Task: estimate the r²SCAN+U result for monoclinic Co₂VO₅ (C2/m).
Answer: shear modulus 38 GPa and Young's modulus 99 GPa

Task: estimate the r2SCAN result for orthorhombic Fe₅Ga (Cmmm).
Answer: formation energy -0.07 eV/atom